HSE predicts that HfTaAl4 [F-43m] has a density of states within about 0.2 eV of the Fermi energy of 0.384 states/eV per atom, a Hill-averaged shear modulus GH of 96.97 GPa, a Hill Young's modulus EH of 236.5 GPa, an elastic stiffness coefficient c11 of 288.0 GPa, an elastic stiffness coefficient c12 of 66.72 GPa and an elastic stiffness coefficient c44 of 88.79 GPa.
r²SCAN+SOC gives SrMgIn2Al intermetallic [I-4m2, tetragonal] a density of states within about 0.2 eV of the Fermi energy of 0.240 states/eV per atom.
HSE12 gives YNi4Sn intermetallic [Cmmm, orthorhombic] a density of states within about 0.2 eV of the Fermi energy of 0.451 states/eV per atom.
HSE predicts that Rh3Zn [Pm-3m] has a density of states within about 0.2 eV of the Fermi energy of 0.653 states/eV per atom and an avg. Fermi velocity vF of 5.499 10⁵ m/s.
r²SCAN+SOC gives CaSc2In3 [P4/mmm] a density of states within about 0.2 eV of the Fermi energy of 0.680 states/eV per atom.
GGA-PBEsol gives Heusler MnFe2Si (+0.8% (110) biaxial strain) a density of states within about 0.2 eV of the Fermi energy of 0.996 states/eV per atom, an avg. Fermi velocity vF of 1.333 10⁵ m/s, a spin polarization ratio near the Fermi energy of 98.01 %, a largest on-site spin moment of 2.429 μ_B, an E_strained − E_unstrained of 2.005 meV atom⁻¹ and an average in-plane normal stress (+ tensile, − compressive) of 3.785 GPa.
LDA (VWN) predicts that MoFe3Si2 (molybdenum iron silicide) [P4/mmm, tetragonal] (+1.6% axial strain in the [001] direction) has a density of states within about 0.2 eV of the Fermi energy of 0.631 states/eV per atom.
WC predicts that WPt2Cu intermetallic [P4/mmm, tetragonal] (-0.75% (100) biaxial strain) has a density of states within about 0.2 eV of the Fermi energy of 0.458 states/eV per atom and an avg. Fermi velocity vF of 5.428 10⁵ m/s.
LAK gives W2VSi6 (tungsten vanadium silicide) [C222, orthorhombic] a density of states within about 0.2 eV of the Fermi energy of 0.252 states/eV per atom.
r²SCAN+rVV10 predicts that Sc3AlSi2 (scandium aluminum silicide) [Immm, orthorhombic] (sheared by +1.12% between the [100] and [010] axes) has a density of states within about 0.2 eV of the Fermi energy of 0.541 states/eV per atom, an E_strained − E_unstrained of 0.786 meV atom⁻¹ and a stress in shear of 1.205 GPa.
MS-B86bl gives TiRhCuAl intermetallic [F-43m, cubic] a density of states within about 0.2 eV of the Fermi energy of 0.736 states/eV per atom and an avg. Fermi velocity vF of 3.169 10⁵ m/s.
optB88-vdW predicts that SrAg2PbGe (strontium silver lead germanide) [Imm2, orthorhombic] has a density of states within about 0.2 eV of the Fermi energy of 0.313 states/eV per atom.
GGA-PBEsol predicts that epsilon-tantalum nitride [P-62m, hexagonal] (6 GPa) has a density of states within about 0.2 eV of the Fermi energy of 0.095 states/eV per atom.
WC gives Zr2MoAu intermetallic [Fm-3m, cubic] a density of states within about 0.2 eV of the Fermi energy of 0.793 states/eV per atom and an avg. Fermi velocity vF of 4.185 10⁵ m/s.
r²SCAN predicts that Ge4SiC3 [P3m1, trigonal] has a density of states within about 0.2 eV of the Fermi energy of 0.165 states/eV per atom.
r²SCAN predicts that ScZrZnCd intermetallic [I4/mmm, tetragonal] has a density of states within about 0.2 eV of the Fermi energy of 0.867 states/eV per atom.